First-principles data

Y2Se3 in #12 by r2SCAN => ΔEf -2.21 eV/atom
KMgPCl6 in #149, biaxially strained by +2.4% in the (10-10) plane by r2SCAN => lattice parameter c 7.120 Å, theoretical density 2.015 g/cc, average nearest-neighbor distance ⟨dNN⟩ 2.483 Å, shortest P–X distance (X in the first shell) 2.306 Å, maximum first-shell P–neighbour separation r_max 2.580 Å, lattice strain Δd/d0 of the (10-10) planes -1.758 %
YNiP2 in I-4m2 by LDA => density of states within about 0.2 eV of the Fermi energy 0.308 states/eV per atom, average Fermi velocity 6.118 10⁵ m/s
RbMoSO6 in #149 by r2SCAN => mean atomic volume 14.7 Å³/atom